We ran r²SCAN on r²SCAN+rVV10 geometries on a C atom (in C2H5Al; bonded to 2 H and Al) of the adsorbed product of the step O-AlMe2* + H → O-AlMe(CH2)* + H2 (earlier: AlMe3 monomer binds at O-H and loses Me as CH4) on low-cristobalite SiO₂ (101) facet terminated by single silanols at 4.9/nm² (coverage 0.61 per nm²) (remark: the product may have lower forms; less sure, as electrons probably drifted into a level that the hole pulls down) and found that its q_Bader(C) with the core hole (hole charge included) is -1.15 e, its local spin moment of C in the presence of the core hole is 0.48 μ_B and its screening electrons gained by the adsorbate with the core hole (Bader count, which overstates charge transfer) is 0.20.